Simulation summary

At the HISS level, a complex of phosphorus on the silicon site and phosphorus on the silicon site in alpha-quartz SiO2 (net spin 1 μB at charge +1 and 0 μB at charge 0) (remark: one charge is never the lowest (negative U); one vibration describes it poorly; such values missed their lab check) shows a SHR in charge state +1, from the geometry of charge state 0 of 58, an effective vibrational quantum ħΩ at charge +1 along the generalized coordinate Q between charge states +1 and 0 of 34 meV, a SHR in charge state 0, from the geometry of charge state +1 of 88, an effective vibrational quantum ħΩ at charge 0 along the generalized coordinate Q between charge states +1 and 0 of 28 meV, a full width at half maximum of the emission band at 0 K for electron capture at charge +1 of 0.80 eV and a full width at half maximum of the emission band at 0 K for hole capture at charge 0 of 0.63 eV.